{"formula": "amorphous Ta90Pb10 oxide", "xc": "r2SCAN+rVV10", "remark": "a learned potential made the glass", "density [g/cm³]": 7.523, "Young's modulus [GPa]": 77.2, "mean coordination of the cations": 5.61, "mean bond length [Å]": 2.021, "formation energy [eV/atom]": -2.92}
{"formula": "a-As13Ge22Se59Te6", "xc": "r2SCAN+rVV10", "remark": "a learned potential made the glass", "density [g/cm³]": 4.343, "Young's modulus [GPa]": 15.4, "mean coordination": 2.58, "mean bond length [Å]": 2.417, "formation energy [eV/atom]": -0.129}
{"formula": "amorphous Zr36Ti27Hf22La15 oxide", "xc": "r2SCAN+rVV10", "remark": "a learned potential made the glass", "density [g/cm³]": 6.029, "Young's modulus [GPa]": 115, "mean coordination of the cations": 6.29, "mean bond length [Å]": 2.140, "formation energy [eV/atom]": -3.61}
{"formula": "a-Si0.8Al0.14P0.06O1.96", "xc": "r2SCAN+rVV10", "remark": "a learned potential made the glass", "density [g/cm³]": 2.284, "Young's modulus [GPa]": 70.3, "mean coordination of the cations": 4.00, "mean bond length [Å]": 1.630, "formation energy [eV/atom]": -2.94}
{"formula": "amorphous Nb39La35Al26 oxide", "xc": "r2SCAN+rVV10", "remark": "a learned potential made the glass", "density [g/cm³]": 5.049, "Young's modulus [GPa]": 92.0, "mean coordination of the cations": 6.09, "mean bond length [Å]": 2.190, "formation energy [eV/atom]": -3.30}
{"formula": "a-Hf0.9Y0.1O1.95", "xc": "r2SCAN+rVV10", "remark": "a learned potential made the glass", "density [g/cm³]": 9.254, "Young's modulus [GPa]": 157, "mean coordination of the cations": 6.58, "mean bond length [Å]": 2.136, "formation energy [eV/atom]": -3.75}
{"formula": "a-Zn0.43In0.31Sn0.26O1.42", "xc": "r2SCAN+rVV10", "remark": "a learned potential made the glass", "density [g/cm³]": 6.373, "Young's modulus [GPa]": 115, "mean coordination of the cations": 5.21, "mean bond length [Å]": 2.080, "formation energy [eV/atom]": -1.70}
{"formula": "a-Sc0.36Hf0.34Zr0.3O1.82", "xc": "r2SCAN+rVV10", "remark": "a learned potential made the glass", "density [g/cm³]": 6.423, "Young's modulus [GPa]": 144, "mean coordination of the cations": 6.23, "mean bond length [Å]": 2.112, "formation energy [eV/atom]": -3.74}
{"formula": "Ni62Pd31Si7 metallic glass", "xc": "r2SCAN", "remark": "a learned potential made the glass", "density [g/cm³]": 9.735, "mean coordination": 12.2, "mean bond length [Å]": 2.566}
{"formula": "amorphous As21Ge20Ga14Se45", "xc": "r2SCAN+rVV10", "remark": "a learned potential made the glass", "density [g/cm³]": 4.700, "Young's modulus [GPa]": 29.3, "mean coordination": 3.02, "mean bond length [Å]": 2.455, "formation energy [eV/atom]": -0.233}
{"formula": "amorphous Ta51Zn29Nb20 oxide", "xc": "r2SCAN+rVV10", "remark": "a learned potential made the glass", "density [g/cm³]": 6.371, "Young's modulus [GPa]": 79.6, "mean coordination of the cations": 5.24, "mean bond length [Å]": 1.964, "formation energy [eV/atom]": -2.71}
{"formula": "a-Zr0.46Y0.2Si0.19Hf0.15O1.9", "xc": "r2SCAN+rVV10", "remark": "a learned potential made the glass", "density [g/cm³]": 5.526, "Young's modulus [GPa]": 119, "mean coordination of the cations": 6.00, "mean bond length [Å]": 2.103, "formation energy [eV/atom]": -3.58}
{"formula": "a-Si0.75Ba0.1Ti0.09B0.06O1.87", "xc": "r2SCAN+rVV10", "remark": "a learned potential made the glass", "density [g/cm³]": 2.665, "Young's modulus [GPa]": 53.7, "mean coordination of the cations": 4.30, "mean bond length [Å]": 1.845, "formation energy [eV/atom]": -3.01}
{"formula": "a-Si42Te58", "xc": "r2SCAN+rVV10", "remark": "a learned potential made the glass", "density [g/cm³]": 4.272, "Young's modulus [GPa]": 23.6, "mean coordination": 2.85, "mean bond length [Å]": 2.509, "formation energy [eV/atom]": 0.0342}
{"formula": "a-Ga16Ge40Te44", "xc": "r2SCAN+rVV10", "remark": "a learned potential made the glass", "density [g/cm³]": 5.467, "Young's modulus [GPa]": 38.5, "mean coordination": 3.28, "mean bond length [Å]": 2.634, "formation energy [eV/atom]": -0.0335}
{"formula": "a-Ta0.5Zr0.34Hf0.16O2.25", "xc": "r2SCAN+rVV10", "remark": "a learned potential made the glass", "density [g/cm³]": 7.317, "Young's modulus [GPa]": 105, "mean coordination of the cations": 6.13, "mean bond length [Å]": 2.056, "formation energy [eV/atom]": -3.32}
{"formula": "a-Ge17In20Se57Te6", "xc": "r2SCAN+rVV10", "remark": "a learned potential made the glass", "density [g/cm³]": 5.083, "Young's modulus [GPa]": 28.2, "mean coordination": 3.20, "mean bond length [Å]": 2.592, "formation energy [eV/atom]": -0.361}
{"formula": "a-Si0.45Al0.41Zr0.14O1.795", "xc": "r2SCAN+rVV10", "remark": "a learned potential made the glass", "density [g/cm³]": 3.027, "Young's modulus [GPa]": 96.5, "mean coordination of the cations": 4.44, "mean bond length [Å]": 1.793, "formation energy [eV/atom]": -3.12}
{"formula": "a-Zn0.44In0.3Ga0.26O1.28", "xc": "r2SCAN+rVV10", "remark": "a learned potential made the glass", "density [g/cm³]": 6.003, "Young's modulus [GPa]": 105, "mean coordination of the cations": 4.73, "mean bond length [Å]": 2.025, "formation energy [eV/atom]": -1.75}
{"formula": "a-Sc0.5Hf0.39Al0.11O1.695", "xc": "r2SCAN+rVV10", "remark": "a learned potential made the glass", "density [g/cm³]": 6.372, "Young's modulus [GPa]": 153, "mean coordination of the cations": 6.06, "mean bond length [Å]": 2.087, "formation energy [eV/atom]": -3.72}
{"formula": "a-Hf0.54Sc0.25La0.21O1.77", "xc": "r2SCAN+rVV10", "remark": "a learned potential made the glass", "density [g/cm³]": 7.545, "Young's modulus [GPa]": 124, "mean coordination of the cations": 6.40, "mean bond length [Å]": 2.201, "formation energy [eV/atom]": -3.77}
{"formula": "a-Sn0.54Zn0.26Mg0.2O1.54", "xc": "r2SCAN+rVV10", "remark": "a learned potential made the glass", "density [g/cm³]": 5.811, "Young's modulus [GPa]": 112, "mean coordination of the cations": 5.24, "mean bond length [Å]": 2.040, "formation energy [eV/atom]": -1.90}
{"formula": "a-Hf0.89Ti0.11O2", "xc": "r2SCAN+rVV10", "remark": "a learned potential made the glass", "density [g/cm³]": 8.689, "Young's modulus [GPa]": 140, "mean coordination of the cations": 6.28, "mean bond length [Å]": 2.087, "formation energy [eV/atom]": -3.68}
{"formula": "a-As13Ge21S21Te45", "xc": "r2SCAN+rVV10", "remark": "a learned potential made the glass", "density [g/cm³]": 4.735, "Young's modulus [GPa]": 21.1, "mean coordination": 2.58, "mean bond length [Å]": 2.528, "formation energy [eV/atom]": -0.0214}
{"formula": "a-SiZrOxNy (Si:Zr = 93:7, O:N = 18:82)", "xc": "r2SCAN+rVV10", "remark": "a learned potential made the glass", "density [g/cm³]": 3.194, "Young's modulus [GPa]": 218, "mean coordination of the cations": 4.13, "mean bond length [Å]": 1.772, "formation energy [eV/atom]": -1.39}
{"formula": "a-SiLaZrOxNy (Si:La:Zr = 52:25:23, O:N = 88:12)", "xc": "r2SCAN+rVV10", "remark": "a learned potential made the glass", "density [g/cm³]": 4.332, "Young's modulus [GPa]": 96.2, "mean coordination of the cations": 5.30, "mean bond length [Å]": 2.084, "formation energy [eV/atom]": -3.09}
{"formula": "a-Hf0.86Ti0.14O2", "xc": "r2SCAN+rVV10", "remark": "a learned potential made the glass", "density [g/cm³]": 8.900, "Young's modulus [GPa]": 160, "mean coordination of the cations": 6.39, "mean bond length [Å]": 2.086, "formation energy [eV/atom]": -3.68}
{"formula": "amorphous Hf67Ti25Ta8 oxide", "xc": "r2SCAN+rVV10", "remark": "a learned potential made the glass", "density [g/cm³]": 8.054, "Young's modulus [GPa]": 142, "mean coordination of the cations": 6.12, "mean bond length [Å]": 2.058, "formation energy [eV/atom]": -3.56}
{"formula": "melt-quenched amorphous (Al2O3)0.626(SiO2)0.374", "xc": "r2SCAN+rVV10", "remark": "a learned potential made the glass", "density [g/cm³]": 2.957, "Young's modulus [GPa]": 135, "mean coordination of the cations": 4.51, "mean bond length [Å]": 1.779, "formation energy [eV/atom]": -3.14}
{"formula": "a-Sn0.61Zn0.3In0.09O1.66", "xc": "r2SCAN+rVV10", "remark": "a learned potential made the glass", "density [g/cm³]": 6.389, "Young's modulus [GPa]": 114, "mean coordination of the cations": 5.40, "mean bond length [Å]": 2.061, "formation energy [eV/atom]": -1.72}
{"formula": "a-Ti0.74Ba0.26O1.74", "xc": "r2SCAN+rVV10", "remark": "a learned potential made the glass", "density [g/cm³]": 4.422, "Young's modulus [GPa]": 89.3, "mean coordination of the cations": 6.26, "mean bond length [Å]": 2.255, "formation energy [eV/atom]": -3.37}
{"formula": "a-Si0.75Ge0.2La0.05O1.975", "xc": "r2SCAN+rVV10", "remark": "a learned potential made the glass", "density [g/cm³]": 2.728, "Young's modulus [GPa]": 62.9, "mean coordination of the cations": 4.06, "mean bond length [Å]": 1.692, "formation energy [eV/atom]": -2.74}